β-Si3N4(0001) surface with 6.0 NH2 and 6.0 NH groups per nm², etch step (*N)2Si(OH)2 + H2O(g) + NH3(g) → (*N)Si(OH)3 + *NH + NH3(g) (H2O breaking the Si-N back bond, with NH3 as the proton's relay; once the site has reacted with 1 H2O; the site also has a dative bond to *NH2), 1.50 nm² cell | ωB97M-V//r2SCAN+rVV10 (remark: r2SCAN+rVV10 missed its lab check on barriers; a barrierless path may exist; a higher saddle may lie on the way; a lower path may exist; other bonds change too; the saddle covers only a later part of the step) | intrinsic activation energy (relative to the adsorbed reactant) 2.70 eV | relative energy of the transition state, with the separated reactants as zero 1.76 eV
hydroxylated α-cristobalite SiO2(101) (single silanols, 4.9 OH/nm²), reaction O-SiH(NMe2)2* + tBuOH → O-SiH(NMe2)(OtBu)* + HNMe2 (co-reactant's ligand exchange; following O-H* + SiH(NMe2)3 → O-SiH(NMe2)2* + HNMe2; the grafted Si is bonded to one O of the surface), 1.63 nm² cell | r2SCAN+rVV10 (remark: this method missed its lab check on barriers; a higher saddle may lie on the way) | Ea (from the adsorbed state) 1.20 eV | energy of the activated complex with the isolated reactants taken as zero 0.31 eV | back-reaction barrier from the surface-bound products 1.16 eV | effective activation barrier E_eff (maximum height of any state above any preceding state, desorption included) 1.20 eV
otherwise unpassivated Si(001)-(2×1), reaction Al(CH3)2* → AlCH3* + CH3* (decomposition of an adsorbed fragment; the group's CH3 moves to a surface Si atom that is three or more bonds from its site, and its Al atom bonds to a surface Si atom that is two bonds from its site) at the two atoms of one dimer (Si-Al(CH3)2 and Si-CH3), 2.36 nm² cell | rev-vdW-DF2//r2SCAN+rVV10 (remark: r2SCAN+rVV10 missed its lab check on barriers; a state with two lone dangling bonds may have a lower, spin-polarized form; the reference surface relaxed to a lower form) | forward activation energy 0.24 eV | reverse barrier 0.95 eV
clean GaAs(110), etch step PF3(g) → F (on 1 Ga) + PF2 (on 1 As) (PF3 breaking its P-F bond), 1.35 nm² cell | r2SCAN+rVV10 (remark: not checked against measurements) | energy barrier from the adsorbed reactants to the transition state 0.71 eV | transition-state energy minus the sum of the isolated reactant energies 0.17 eV | reverse barrier 0.32 eV | overall forward barrier (maximum energy rise between any two states in reaction order) 0.71 eV
otherwise bare InP(110), reaction SiH3* → SiH2* + H* (decomposition of an adsorbed fragment; the group's H moves to a surface P atom that is three or more bonds from its site, and its Si atom bonds to a surface In atom that is two bonds from its site) at two bonded surface atoms (In-SiH3 and P-H), 1.47 nm² cell | HSE06-D3(BJ)//r2SCAN+rVV10 (remark: r2SCAN+rVV10 missed its lab check on barriers) | forward activation energy 1.50 eV | reverse barrier 0.89 eV
hydroxylated bixbyite In2O3(111), with 3.4 bridging OH per nm², reaction O-H* + InCl3 → O-InCl2* + HCl (first ligand exchange), 1.78 nm² cell | HSE06-D3(BJ)//r2SCAN+rVV10 (remark: r2SCAN+rVV10 missed its lab check on barriers; a barrierless path may exist; a higher saddle may lie on the way; the saddle may be that of another motion) | activation barrier from the adsorbed state 1.74 eV | ΔE‡ measured from the infinitely separated reactants -1.07 eV | ΔE‡_overall, largest rise from any state to a subsequent one, desorption step included 2.24 eV
Ge(110) with a single hydrogen atom chemisorbed on each first-layer germanium atom, etch step (*Ge)(*GeH)2GeH + NH3(g) → (*GeH)2GeH(NH2) + *GeH (NH3 breaking the Ge-Ge back bond), 1.36 nm² cell | rev-vdW-DF2//r2SCAN+rVV10 (remark: r2SCAN+rVV10 missed its lab check on barriers) | energy barrier from the adsorbed reactants to the transition state 1.25 eV | transition-state energy minus the sum of the isolated reactant energies 1.09 eV | reverse barrier 0.28 eV | overall forward barrier (maximum energy rise between any two states in reaction order) 1.25 eV
amorphous GeS2, reaction S-S + NH3 → S-NH2 + H-S of one molecule with one S-S bond, at the bond with the lowest transition state found | rev-vdW-DF2 on r2SCAN+rVV10 geometries (remark: barely checked against measurements; a learned potential made the glass; probably about 0.2 eV too low, to judge by coupled cluster on molecules; includes the molecule's move from another atom, where it may react more easily) | barrier to reaction from the molecule's energetically most favourable state beside the bond 1.90 eV
AlN(10-10) terminated by Al–NH2 and N–H groups (one per surface Al and N, respectively), reaction N-AlH2(NEtMe2)* + NH3 → N-AlH(NH2)(NEtMe2)* + H2 (co-reactant's ligand exchange; following N-H* + AlH3(NEtMe2) → N-AlH2(NEtMe2)* + H2; the grafted Al is bonded to one N and two NH2 of the surface), 0.93 nm² cell | HSE06-D3(BJ)//r2SCAN+rVV10 (remark: r2SCAN+rVV10 missed its lab check on barriers; a ligand had already left the adsorbed group, unlike in the equation; the reference surface relaxed to a lower form; the starting fragment isn't quite the equation's) | Ea (from the adsorbed state) 0.64 eV | energy of the activated complex with the isolated reactants taken as zero 0.28 eV | back-reaction barrier from the surface-bound products 0.95 eV | effective activation barrier E_eff (maximum height of any state above any preceding state, desorption included) 0.64 eV
clean GaN(10-10) apart from one Al atom occupying the nearest like top-layer site not bonded to the site, reaction NH3(g) + CH3* → NH2* + CH4(g) (exchange with a surface group; the molecule's H atom bonds to the surface group's C atom, and the rest of the molecule stays on the surface) at a surface Ga atom, a neighbouring N bears H, 1.32 nm² cell | ωB97M-V//r2SCAN+rVV10 (remark: not checked against measurements) | activation barrier from the adsorbed state 1.72 eV | ΔE‡ measured from the infinitely separated reactants -0.26 eV | reverse barrier height with respect to the products in their adsorbed state 0.38 eV
a-Si2N2O with coverages of 1.7 nm⁻² for NH2, 3.4 nm⁻² for OH and 3.4 nm⁻² for NH, etch step (*NH)2(*O)Si(OH) + HF(g) + H2O(g) → (*NH)2(*O)SiF + H2O(g) + H2O(g) (HF replacing OH, with H2O as the proton's relay), at the Si that starts bonded to O at 1.62, O at 1.66, N at 1.70 and N at 1.73 Å, whose 1.62 Å bond breaks, 1.18 nm² cell | RPBE//r2SCAN+rVV10 (remark: r2SCAN+rVV10 missed its lab check on barriers; a higher saddle may lie on the way; its edge-sharing tetrahedra may be unusually reactive; one patch of a glass that a learned potential made; one site of one small amorphous model; the saddle may be that of another motion; the surface is metastable, as it has a lower form) | energy barrier from the adsorbed reactants to the transition state 1.34 eV | transition-state energy minus the sum of the isolated reactant energies 0.49 eV | energy barrier for the back reaction from the adsorbed product complex 0.87 eV | ΔE_overall (maximum of later-state minus earlier-state energy, incl. desorption) 1.34 eV
fivefold-coordinated site on the α-AlF3 (01-12) surface, ligand transfer F* + In(CH3)3 → CH3* + InF(CH3)2, which hands CH3 to a top Al atom (originally bonded to 5 F), 1.92 nm² cell | r2SCAN+rVV10 (remark: this method missed its lab check on barriers; a lower path may exist) | intrinsic activation energy (relative to the adsorbed reactant) 0.47 eV | relative energy of the transition state, with the separated reactants as zero -1.43 eV | energy barrier of the back reaction from the adsorbed products 0.00 eV | max_(i<j) (Ej − Ei) along the reaction path, including desorption 3.41 eV
clean In0.5Ga0.5As(110), etch step (*As)(*Br)GaBr2 → the surface without it + GaBr3(g) (GaBr3 leaving; once the site has reacted with 3 Br2), 1.46 nm² cell | HSE06-D3(BJ)//r2SCAN+rVV10 (remark: not checked against measurements; no saddle was found; the alloy is an ordered stand-in) | reaction barrier height 1.43 eV | ΔE_overall (maximum of later-state minus earlier-state energy, incl. desorption) 1.43 eV
hydroxylated monoclinic ZrO2(-111) with 2.3 terminal OH, 2.3 bridging OH and 2.3 H2O per nm², reaction O-H* + Ta(NMe2)5 → O-Ta(NMe2)4* + HNMe2 (first ligand exchange), 1.33 nm² cell | RPBE//r2SCAN+rVV10 (remark: r2SCAN+rVV10 missed its lab check on barriers) | activation barrier from the adsorbed state 1.14 eV | ΔE‡ measured from the infinitely separated reactants 2.00 eV | reverse barrier height with respect to the products in their adsorbed state 0.75 eV
hydroxylated α-Al2O3(1-102) slab with a terminal OH density of 4.1 nm⁻² and a bridging OH density of 4.1 nm⁻², etch step *Al + *OH + HF(g) + H2O(g) → *Al-F + H2O(g) + H2O(g) (HF turning OH into H2O, with H2O as the proton's relay), 1.22 nm² cell | RPBE//r2SCAN+rVV10 (remark: not checked against measurements; a higher saddle may lie on the way; the barrier may be largely the molecule's release from another site; the saddle covers only a later part of the step) | energy barrier from the adsorbed reactants to the transition state 0.78 eV | transition-state energy minus the sum of the isolated reactant energies -0.77 eV | ΔE_overall (maximum of later-state minus earlier-state energy, incl. desorption) 2.11 eV
otherwise bare InN(10-10), reaction NH3(g) + C2H5* → NH2* + C2H6(g) (exchange with a surface group; the molecule's H atom bonds to the surface group's C atom, and the rest of the molecule stays on the surface) at a surface In atom, a neighbouring N bears H, 1.61 nm² cell | rev-vdW-DF2//r2SCAN+rVV10 (remark: not checked against measurements; the barrier may be largely the molecule's release from another site) | activation barrier from the adsorbed state 1.50 eV | ΔE‡ measured from the infinitely separated reactants 0.16 eV | reverse barrier height with respect to the products in their adsorbed state 0.39 eV
Si0.5Ge0.5(100)-(2×1), with one F on each dimer atom, etch step (*Ge)GeF3 + HF(g) → *GeH + GeF4(g) (HF breaking the last Ge-Ge back bond; once the site has reacted with 2 F2), 1.22 nm² cell | RPBE//r2SCAN+rVV10 (remark: r2SCAN+rVV10 missed its lab check on barriers; one random arrangement of the alloy) | intrinsic activation energy (relative to the adsorbed reactant) 2.02 eV | relative energy of the transition state, with the separated reactants as zero 2.00 eV | energy barrier of the back reaction from the adsorbed products 1.99 eV
pristine InAs(110) surface, etch step (*As)(*AsCl)(*Cl)2InCl → the surface without it + InCl3(g) (InCl3 leaving; once the site has reacted with 3 Cl2), 1.57 nm² cell | ωB97M-V//r2SCAN+rVV10 (remark: not checked against measurements; the products lie above the transition state; the saddle covers only part of the step) | barrier height 0.70 eV | max_(i<j) (Ej − Ei) along the reaction path, including desorption 1.79 eV
clean C(100)-(2×1) diamond with symmetric dimers, etch step NF3(g) → F (on 1 C) + NF2 (near the surface, with no covalent bond to it) (NF3 breaking its N-F bond), 1.01 nm² cell | r2SCAN+rVV10 (remark: not checked against measurements; r2SCAN+rVV10's magnetism here may be an artefact) | energy barrier from the adsorbed reactants to the transition state 0.32 eV | transition-state energy minus the sum of the isolated reactant energies 0.12 eV | overall forward barrier (maximum energy rise between any two states in reaction order) 0.32 eV
GaN(000-1) surface with hydrogen adatoms, reaction CH3(g) + H* → CH4(g) (abstraction by a radical) at a surface N atom, H on three top atoms in four, 1.05 nm² cell | HSE06-D3(BJ)//r2SCAN+rVV10 (remark: r2SCAN+rVV10 missed its lab check on barriers) | activation barrier from the adsorbed state 0.54 eV | ΔE‡ measured from the infinitely separated reactants 0.29 eV | reverse barrier height with respect to the products in their adsorbed state 0.41 eV
bare zinc-blende ZnS(110), etch step XeF2(g) → F (on 1 Zn) + XeF (on 1 S) (XeF2 breaking its Xe-F bond), 1.22 nm² cell | RPBE//r2SCAN+rVV10 (remark: not checked against measurements) | intrinsic activation energy (relative to the adsorbed reactant) 0.53 eV | relative energy of the transition state, with the separated reactants as zero 0.49 eV | reverse barrier 0.39 eV
bare (10-10)-oriented wurtzite ZnO substrate, reaction ZnEt2 → ZnEt* + Et* (dissociative adsorption), 1.34 nm² cell | RPBE//r2SCAN+rVV10 (remark: r2SCAN+rVV10 missed its lab check on barriers; a lower path may exist) | activation barrier from the adsorbed state -0.09 eV | ΔE‡ measured from the infinitely separated reactants -0.27 eV | max(Ej − Ei) over all states i and later states j of the reaction path 0.06 eV